Q: What does DFT (PBE) give for La3Ti2N3O4 in I-4m2 (uniaxially strained by +2% along [110])?
A: The lattice constant a is 3.979 Å, the lattice constant c is 20.64 Å, the density is 6.289 g/cm³, the mean distance to the nearest neighbour is 2.153 Å, the shortest distance from Ti to its first shell of neighbours is 1.926 Å and the longest distance from Ti to its first shell of neighbours is 2.004 Å.